First-principles data

Compound & Symmetry & Functional & Energy of formation [eV per atom] & lab value \\
\hline
InZnPdY & #216 & r2SCAN meta-GGA & -0.64 & - \\
SbNSe & #14 & r2SCAN+rVV10 & -0.08 & - \\
Mo$_{5}$Nb$_{2}$Ti & #139 & r2SCAN meta-GGA & -0.10 & - \\
Sc4Rh2ZnGa & R-3m & r2SCAN meta-GGA & -0.76 & - \\
C36H28N2NiO2 & P-1 & r2SCAN+rVV10 & -0.06 & - \\
Ga$_{4}$In$_{7}$ & #187 & r2SCAN meta-GGA & 0.06 & - \\
ordered Rb$_{0.875}$Na$_{0.125}$Si & #205 & r2SCAN meta-GGA & -0.13 & - \\
Zn$_{2}$Ru$_{2}$CaC & #123 & r2SCAN meta-GGA & -0.19 & - \\
Cu2NiTe3 & P21/m & r2SCAN+rVV10 & -0.08 & - \\
CuK$_{3}$Cl$_{5}$ & #72 & r2SCAN+rVV10 & -1.78 & - \\
MgCaGe & #129 & r2SCAN meta-GGA & -0.64 & - \\
palladium ditelluride & #12 & r2SCAN+rVV10 & -0.31 & PdTe2 (P-3m1): formation enthalpy -75.75 kJ/mol (298.15 K, solution calorimetry) \\